Compound, System, Method, Remark, Result
"freestanding HfO₂ membrane with (112) faces and 10 cation layers, derived from the tetragonal P42/nmc polymorph", "bare slab, Miller indices for a 3.6 × 3.6 × 5.2 Å cell", r²SCAN+rVV10, not checked against measurements; it may have no barrier to the lower form; only metastable; the k-mesh can miss a band edge, ionisation energy (mean of both faces) 6.64 eV; electron affinity (mean of both faces) 2.28 eV
unsupported 8-cation-layer (101) slab cleaved from ferroelectric o-Hf₀.₅Zr₀.₅O₂ (Pca21), "polar c axis, alternate Hf and Zr layers, under +1.5% biaxial strain, OH⁻/H⁺ capping, 1 of each per 38 Å² cell, OH⁻ on the positive face and H⁺ on the negative face", HSE06 on r²SCAN+rVV10 geometries, this method missed its lab check; sensitive to the arrangement of H; the k-mesh can miss a band edge, "ionisation energy (from the bulk band edge, polarization's positive face) 8.27 eV; ionisation energy (from the bulk band edge, polarization's negative face) 6.52 eV"